We ran r2SCAN meta-GGA on La$_{4}$Ni$_{3}$RuSi$_{4}$ (P$\bar{4}$m2, No. 115) and found that its site moments (Ru) is 0.18 μB.

We ran r2SCAN meta-GGA on V$_{5}$CrFe$_{4}$ (P4/mmm, No. 123) and found that its site moments (Cr) is 1.86 μB.